DFT results

1. Cr2AuSe4 (space group Fd-3m, cubic), tetrahedral spin order: DFT (r2SCAN) magnetization M 0.0 Bohr magnetons per atom
2. FeCo2Ir2ZnGa2 (space group Fmm2, orthorhombic): hybrid DFT (HSE06) (remark: doubtful: it includes the strain energy of another functional's geometry) energy relative to the ordered P4mm structure -25.22 meV atom⁻¹